DFT results

With rVV10, we obtain for ZrSe2I2 in C2/m a compression modulus of 21 GPa.

Calculations on Na3LuI6 in R3 with HSE06+BSE (remark: doubtful) yield a binding energy of the lowest Q = 0 exciton of 1.042 eV, a first bright exciton energy EX of 3.767 eV and a real part of the complex refractive index at 589 nm with excitonic effects of 2.154.

Calculations on YAgSSe in R-3m with PBEsol yield a lowest zone-center optical phonon frequency (negative if imaginary) of 50.73 1/cm, an average high-frequency dielectric constant of 8.944, a zero-frequency electronic refractive index (directional average) of 2.991 and an optical birefringence (extraordinary minus ordinary) of 0.017.

Calculations on SrCaAuP in F-43m with PBEsol (remark: without LO-TO splitting) yield a highest optical phonon frequency at Γ of 165 1/cm.